freestanding (100)-oriented antipolar Pbca HfO2 thin film with a thickness of 6 cation layers, reference cell for hkl: 10.0 × 5.2 × 5.0 Å, adsorbate loading per face: 4 H2O per 26 Å² by r2SCAN+rVV10 (remark: not checked against measurements) -> effective coordination number in cation layer 1 (counted from the surface, mean of both faces) 6.8, effective coordination number in cation layer 2 (counted from the surface, mean of both faces) 6.9, effective coordination number in cation layer 3 (counted from the surface, mean of both faces) 6.9
a free-standing (111) film of 5 cation layers cut from polar orthorhombic (Pca21) Hf0.5Zr0.5O2, polar axis c, Hf and Zr in alternate planes, in-plane lattice relaxed, with areas as cut, bare by r2SCAN+rVV10 (remark: not checked against measurements) -> effective coordination number in cation layer 1 (counted from the polarization's positive face) 5.7, effective coordination number in cation layer 2 (counted from the polarization's positive face) 6.7, effective coordination number in cation layer 3 (counted from the polarization's positive face) 6.6, effective coordination number in cation layer 4 (counted from the polarization's positive face) 6.6, effective coordination number in cation layer 5 (counted from the polarization's positive face) 5.7